Simulation summary

PBE-D3 predicts that HF/HCOOH at 250 °C and 10000 Pa (remark: the pressure is the additive's, beside 1,000 Pa of HF) has a proportion of the nitride etch rate attributable to the co-reactant of 0.96, a TS energy of the additive-assisted pathway on oxide of 0.03 eV, a log₁₀ of the etch rate R_nitride in nm·min⁻¹ of 0.88 and a base-10 logarithm of the selectivity for nitride of 4.30.